## OH-covered m-HfO₂(-111) (terminal hydroxyls: 2.3 nm⁻², bridging hydroxyls: 2.3 nm⁻²), reaction O-H* + Hf(NMe2)4 → O-Hf(NMe2)3* + HNMe2 (Hf(NMe2)4 = tetrakis(dimethylamido)hafnium) at a full inhibitor layer of aniline (bound by aniline + OH* → C6H6N* + H2O; 4.6 per nm²), less one molecule per cell,, at a gas pressure of 10 Pa, in a 1.31 nm² simulation cell
transition-state theory on r²SCAN+rVV10 results
remark: not checked against measurements; a higher saddle may lie on the way; from a constrained structure, not a true saddle; with estimated vibrations
Arrhenius activation energy of the reaction from the adsorbed state (250 °C): 3.45 eV
log10 of the prefactor of the reaction from the adsorbed state in s⁻¹ (250 °C): 6.5
log10 of the rate constant of the reaction from the adsorbed state in s⁻¹ (250 °C): -26.7
log10 of the reaction probability per collision (250 °C): -39.7

## amorphous SiO2 with 4.1 OH per nm², reaction [C8H17O3P]H* + Ru(EtCp)2 → [C8H17O3P]Ru(EtCp)* + EtCpH (Ru(EtCp)2 = bis(ethylcyclopentadienyl)ruthenium) at a full inhibitor layer of octylphosphonic acid (bound by OctPO3H2 + OH* → PC8H18O3* + H2O; 4.1 per nm²), 1.45 nm² cell, gas at 10 Pa
transition-state theory on HSE06-D3(BJ)//r²SCAN+rVV10 results
remark: not checked against measurements; from a constrained structure, not a true saddle; one patch of a glass that a learned potential made; the slab has a lower form; with estimated vibrations
Arrhenius activation energy of the reaction from the adsorbed state (250 °C): 6.00 eV
log10 of the rate constant of the reaction from the adsorbed state in s⁻¹ (250 °C): -46.8
log10 of the reaction probability per collision (250 °C): -59.9

## clean TiN(100) surface, reaction [C4H9S]* + AlHMe2 → Me* + [C4H9S]AlHMe (AlHMe2 = hydridodimethylaluminium) at a full inhibitor layer of butanethiol (bound by BuSH → C4H9S* + ½ H2; 5.6 per nm²), at a gas pressure of 10 Pa, in a 1.78 nm² simulation cell
transition-state theory on optB88-vdW//r²SCAN+rVV10 results
remark: not checked against measurements; from a constrained structure, not a true saddle; its electronic state is in doubt; other bonds change too; the reference layer relaxed to a lower form; the top may be a constrained point on the way into the layer; with estimated vibrations
Arrhenius activation energy of the reaction from the adsorbed state (250 °C): 1.29 eV
log10 of the rate constant of the reaction from the adsorbed state in s⁻¹ (250 °C): -0.4

## bare W(110), reaction [C3H2N2]H* + MoCl5 → [C3H2N2]MoCl4* + HCl at a full inhibitor layer of imidazole (bound by imidazole → C3H3N2* + ½ H2; 6.1 per nm²), 1.48 nm² cell, gas at 10 Pa
transition-state theory on r²SCAN+rVV10 results
remark: not checked against measurements; each molecule is taken to wait as the bound ion; from a constrained structure, not a true saddle; the adsorbed precursor is ionized, so this holds only at about one per cell; with estimated vibrations
Arrhenius activation energy of the reaction from the adsorbed state (400 °C): 1.89 eV
log10 of the prefactor of the reaction from the adsorbed state in s⁻¹ (400 °C): 11.4
log10 of the rate constant of the reaction from the adsorbed state in s⁻¹ (400 °C): -2.8

## hydroxylated wurtzite ZnO(0001), with 5.6 bridging OH per nm², reaction O-H* + Ru(EtCp)2 → O-Ru(EtCp)* + EtCpH (Ru(EtCp)2 = bis(ethylcyclopentadienyl)ruthenium) at a full inhibitor layer of (dimethylamino)trimethylsilane (bound by SiMe3(NMe2) + H* → SiC3H9* + C2H7N; 2.8 per nm²), 1.44 nm² cell, gas at 10 Pa
transition-state theory on rev-vdW-DF2//r²SCAN+rVV10 results
remark: not checked against measurements; from a constrained structure, not a true saddle; the polar slab has an unscreened field; with estimated vibrations
Arrhenius activation energy of the reaction from the adsorbed state (250 °C): 4.90 eV
log10 of the rate constant of the reaction from the adsorbed state in s⁻¹ (250 °C): -34.3
log10 of the reaction probability per collision (250 °C): -49.2

## bare Ru(0001), reaction Ru(acac)3 → C15H20O6Ru* + H* (by C-H scission; Ru(acac)3 = tris(acetylacetonato)ruthenium) at a full inhibitor layer of bis(dimethylamino)dimethylsilane (bound by SiMe2(NMe2)2 → SiC6H17N2* + ½ H2; 1.9 per nm²), 1.57 nm² cell, gas at 10 Pa
transition-state theory on r²SCAN+rVV10 results
remark: not checked against measurements; with estimated vibrations
Arrhenius activation energy of the reaction from the adsorbed state (250 °C): 0.54 eV
log10 of the prefactor of the reaction from the adsorbed state in s⁻¹ (250 °C): 9.0
log10 of the rate constant of the reaction from the adsorbed state in s⁻¹ (250 °C): 3.8
log10 of the reverse rate constant in s⁻¹ (250 °C): 4.8
log10 of the reaction probability per collision (250 °C): -6.4

## a-Al₂O₃ slab with 7.2 surface OH per nm², reaction O-H* + MoO2(acac)2 → O-MoO2(acac)* + Hacac (MoO2(acac)2 = bis(acetylacetonato)dioxomolybdenum) at a full inhibitor layer of (dimethylamino)trimethylsilane (bound by SiMe3(NMe2) + H* → SiC3H9* + C2H7N; 2.7 per nm²), at a gas pressure of 10 Pa, in a 1.11 nm² simulation cell
transition-state theory on ωB97M-V//r²SCAN+rVV10 results
remark: not checked against measurements; from a constrained structure, not a true saddle; one patch of a glass that a learned potential made; the slab has a lower form; the true top may be higher; with estimated vibrations
Arrhenius activation energy of the reaction from the adsorbed state (250 °C): 1.27 eV
log10 of the rate constant of the reaction from the adsorbed state in s⁻¹ (250 °C): -2.1
log10 of the reverse rate constant in s⁻¹ (250 °C): 1.0
log10 of the reaction probability per collision (250 °C): -12.2

## amorphous Si₂N₂O slab bearing NH₂ (1.7 nm⁻²), OH (3.4 nm⁻²) and NH (3.4 nm⁻²), reaction N-H* + Ru(EtCp)2 → N-Ru(EtCp)* + EtCpH (Ru(EtCp)2 = bis(ethylcyclopentadienyl)ruthenium) at a full inhibitor layer of (dimethylamino)trimethylsilane (bound by SiMe3(NMe2) + H* → SiC3H9* + C2H7N; 2.5 per nm²), at a gas pressure of 10 Pa, in a 1.18 nm² simulation cell
transition-state theory on optB88-vdW//r²SCAN+rVV10 results
remark: not checked against measurements; a higher saddle may lie on the way; from a constrained structure, not a true saddle; its edge-sharing tetrahedra may be unusually reactive; one patch of a glass that a learned potential made; the slab has a lower form; with estimated vibrations
Arrhenius activation energy of the reaction from the adsorbed state (250 °C): 3.38 eV
log10 of the rate constant of the reaction from the adsorbed state in s⁻¹ (250 °C): -19.7
log10 of the reverse rate constant in s⁻¹ (250 °C): 8.8
log10 of the reaction probability per collision (250 °C): -30.6

## amorphous Si₃N₄ with surface densities of 4.3 NH₂ and 4.3 NH per nm², reaction N-H* + Mn(iPr-amd)2 → N-Mn(iPr-amd)* + HiPr-amd (Mn(iPr-amd)2 = bis(N,N'-diisopropylacetamidinato)manganese), at a gas pressure of 10 Pa, in a 2.33 nm² simulation cell
transition-state theory on ωB97M-V//r²SCAN+rVV10 results
remark: r2SCAN+rVV10 missed its lab check on sticking probabilities; a higher saddle may lie on the way; its edge-sharing tetrahedra may be unusually reactive; one patch of a glass that a learned potential made; the adsorbed molecule has a nearly broken bond; the slab has a lower form
Arrhenius activation energy of the reaction from the adsorbed state (250 °C): 0.26 eV
log10 of the rate constant of the reaction from the adsorbed state in s⁻¹ (250 °C): 10.4

## clean Pt(111), reaction C6H15O3Si* + H2O → Si(nPr)(OMe)3 + OH* at a full inhibitor layer of trimethoxy(propyl)silane (bound by Si(nPr)(OMe)3 → SiC6H15O3* + ½ H2; 1.8 per nm²), at a gas pressure of 10 Pa, in a 1.67 nm² simulation cell
transition-state theory on r²SCAN+rVV10 results
remark: this method missed its lab check on layers' densities and losses
Arrhenius activation energy of the reaction from the adsorbed state (250 °C): 1.48 eV
log10 of the prefactor of the reaction from the adsorbed state in s⁻¹ (250 °C): 12.2
log10 of the rate constant of the reaction from the adsorbed state in s⁻¹ (250 °C): -2.1
log10 of the reverse rate constant in s⁻¹ (250 °C): 5.6
Arrhenius activation energy of desorption of the gaseous product (250 °C): 1.31 eV
log10 of the prefactor of desorption of the gaseous product in s⁻¹ (250 °C): 19.0

## molybdenum (110) surface with an ordered (2×1) oxygen adlayer in three-fold hollows at half-monolayer coverage, reaction RuCp2 → C10H9Ru* + H* (by C-H scission, on the surface's metal atoms; RuCp2 = bis(cyclopentadienyl)ruthenium), at a gas pressure of 10 Pa, in a 1.12 nm² simulation cell
transition-state theory on optB88-vdW//r²SCAN+rVV10 results
remark: r2SCAN+rVV10 missed its lab check on sticking probabilities
Arrhenius activation energy of the reaction from the adsorbed state (250 °C): 0.71 eV
log10 of the rate constant of the reaction from the adsorbed state in s⁻¹ (250 °C): 5.5
log10 of the reverse rate constant in s⁻¹ (250 °C): 5.8
log10 of the reaction probability per collision (250 °C): -3.9

## clean Cu(100), reaction Ru(EtCp)2 → C14H17Ru* + H* (by C-H scission; Ru(EtCp)2 = bis(ethylcyclopentadienyl)ruthenium) at a full inhibitor layer of (dimethylamino)trimethylsilane (bound by SiMe3(NMe2) → SiC5H14N* + ½ H2; 2.0 per nm²), at a gas pressure of 10 Pa, in a 1.01 nm² simulation cell
transition-state theory on r²SCAN+rVV10 results
remark: not checked against measurements; crowded by its periodic images; with estimated vibrations
Arrhenius activation energy of the reaction from the adsorbed state (250 °C): 1.76 eV
log10 of the prefactor of the reaction from the adsorbed state in s⁻¹ (250 °C): 13.7
log10 of the rate constant of the reaction from the adsorbed state in s⁻¹ (250 °C): -3.3

## (110)-oriented silicon terminated with one hydrogen per topmost surface atom, reaction Si-H* + HfCp(NMe2)3 → Si-Hf(C5H5)(NMe2)2* + HNMe2 (HfCp(NMe2)3 = (cyclopentadienyl)tris(dimethylamido)hafnium), at a gas pressure of 10 Pa, in a 1.25 nm² simulation cell
transition-state theory on ωB97M-V//r²SCAN+rVV10 results
remark: r2SCAN+rVV10 missed its lab check on sticking probabilities; a higher saddle may lie on the way
Arrhenius activation energy of the reaction from the adsorbed state (250 °C): 0.88 eV
log10 of the rate constant of the reaction from the adsorbed state in s⁻¹ (250 °C): 3.9
log10 of the reaction probability per collision (250 °C): -8.9

## clean Co(0001), reaction CoCp2 → C10H9Co* + H* (by C-H scission; CoCp2 = bis(cyclopentadienyl)cobalt) at a full inhibitor layer of aniline (bound by aniline → C6H6N* + ½ H2; 2.0 per nm²), less one molecule per cell,, at a gas pressure of 10 Pa, in a 1.47 nm² simulation cell
transition-state theory on r²SCAN+rVV10 results
remark: not checked against measurements; an unconfirmed saddle; with estimated vibrations
Arrhenius activation energy of the reaction from the adsorbed state (250 °C): 0.25 eV
log10 of the reaction probability per collision (250 °C): 0.0

## disordered RuO2 layer on Ru(0001), with 3.8 OH per nm² (a model of ruthenium's native oxide), reaction O-H* + Ru(EtCp)2 → O-Ru(EtCp)* + EtCpH (Ru(EtCp)2 = bis(ethylcyclopentadienyl)ruthenium) at a full inhibitor layer of bis(dimethylamino)dimethylsilane (bound by SiMe2(NMe2)2 + H* → SiC4H12N* + C2H7N; 1.9 per nm²), less one molecule per cell,, 1.57 nm² cell, gas at 10 Pa
transition-state theory on optB88-vdW//r²SCAN+rVV10 results
remark: not checked against measurements; its electronic state is in doubt; one patch of a glass that a learned potential made; with estimated vibrations
Arrhenius activation energy of the reaction from the adsorbed state (250 °C): 1.45 eV
log10 of the rate constant of the reaction from the adsorbed state in s⁻¹ (250 °C): -1.3
log10 of the reverse rate constant in s⁻¹ (250 °C): 9.7
log10 of the reaction probability per collision (250 °C): -9.2

## pristine NiSi(010) in the Pnma setting, where b is the smallest lattice parameter, reaction Ru(EtCp)2 → C14H17Ru* + H* (by C-H scission; Ru(EtCp)2 = bis(ethylcyclopentadienyl)ruthenium) at a full inhibitor layer of aniline (bound by aniline → C6H6N* + H*; 2.7 per nm²), at a gas pressure of 10 Pa, in a 1.13 nm² simulation cell
transition-state theory on optB88-vdW//r²SCAN+rVV10 results
remark: not checked against measurements; from a constrained structure, not a true saddle; the slab has a lower form; the top may be a constrained point on the way into the layer; with estimated vibrations
Arrhenius activation energy of the reaction from the adsorbed state (250 °C): 1.74 eV
log10 of the rate constant of the reaction from the adsorbed state in s⁻¹ (250 °C): -3.8
log10 of the reverse rate constant in s⁻¹ (250 °C): -1.3
log10 of the reaction probability per collision (250 °C): -11.2